Computed values

r2SCAN run on Al5As4Sb [R3m] finished: lattice constant a = 4.084 Å, lattice constant c = 50.11 Å, density = 3.829 g/cm³, mean distance to the nearest neighbour = 2.476 Å
SG4 run on monoclinic Cs2 Ga1 I5 K2 [C2] (remark: doubtful: it includes the strain energy of another functional's geometry) finished: energy of mixing from K4GaI5 and Cs4GaI5 in the I4 structure = 11.78 meV/atom
PBEsol+DMFT run on trigonal C1 N1 Ta2 Ti2 [P3m1] finished: largest lasting moment of a d shell in the paramagnet = 0.155 μB, largest instantaneous moment of a d shell = 1.561 μB, mass enhancement of the quasiparticles = 1.144
PBEsol run on InAl3AsSb3 [Amm2] finished: bulk modulus = 54 GPa
HSE06 run on orthorhombic Ag1 Ba1 La1 S3 [Cmcm], +3% uniaxial strain along [001], other dimensions held (remark: without LO-TO splitting) finished: top optical phonon = 263 cm-1
PBEsol run on rhombohedral Lu1 Te2 Tl1 [R-3m] finished: volume = 32.0 Å³/atom
r2SCAN run on trigonal Ge8 Pb1 Si3 [P3m1] finished: energy of formation = 0.12 eV/atom
HSE06 run on trigonal ordered Mg0.375Cd0.125Zn0.5Se [P3m1] finished: calculated smallest direct gap = 2.127 eV
PBEsol run on monoclinic Ti1 Zn5 [P2/m] finished: density of states within about 0.4 eV of the Fermi level = 0.454 states/eV per atom
PBEsol run on ZrScFePd [I4/mmm] finished: energy of mixing from Zr2FePd and Sc2FePd in the P4/mmm structure = -15.20 meV/atom, Poisson's ratio (Hill average) = 0.366, longitudinal speed of sound in a polycrystal = 5.126 km/s, transverse speed of sound in a polycrystal = 2.357 km/s, elastic Debye temperature = 312.0 K
HSE06 run on cubic Co2 Ge1 Mn1 [Fm-3m], at 5 GPa finished: lowest optical phonon at the zone centre (negative if imaginary) = 226.1 cm⁻¹
r²SCAN+rVV10 run on monoclinic Mo1 S4 Te1 [P2/m], +2% biaxial strain in the (100) plane finished: lattice constant a = 6.094 Å, lattice constant b = 3.729 Å, lattice constant c = 6.548 Å, density = 4.191 g/cm³, mean distance to the nearest neighbour = 2.503 Å, shortest distance from Te to its first shell of neighbours = 2.609 Å
HSE06 run on hexagonal Cu1 Ge1 Sr1 [P63/mmc] finished: lowest optical phonon at the zone centre (negative if imaginary) = 67.23 cm⁻¹
PBEsol run on monoclinic Bi2 In1 S3 Sc6 [C2/m] finished: energy of formation = -1.29 eV/atom
HSE06 run on orthorhombic Au1 Cd1 Rh1 Y1 [Pmmm] finished: calculated band gap = 0.00 eV
OFR2 run on Ta3Ru [Immm] (remark: doubtful: it includes the strain energy of another functional's geometry) finished: energy relative to the P4/mmm structure = 26.30 meV/atom